DFT results

[HISS] single O2 molecule in an interstitial position in amorphous InGaZnO4 cooled from the melt at 3 K/ps, in the configuration beside a void that for defect charge 0 is triplet-state O2, one oxygen atom having a 2.43 Å bond to zinc and the other no bond to a metal (remark: a learned potential made the glass; not checked against measurements, and a related check on crystals missed; one site in one model; includes a lasting rearrangement of the glass): transition level below conduction band (0/-2) = 1.05 eV, transition level below conduction band (0/-1) = 1.19 eV